ordered Al0.75In0.25N [Pm-3m, no. 221] by r2SCAN meta-GGA -> energy relative to the composition-weighted average of AlN and InN in their Fm-3m forms 289.3 meV atom⁻¹
ordered Al0.5In0.5N [P4/mmm, no. 123] by GGA-PBEsol (remark: doubtful: it includes the strain energy of another functional's geometry) -> energy relative to the composition-weighted average of AlN and InN in their Fm-3m forms 281.8 meV atom⁻¹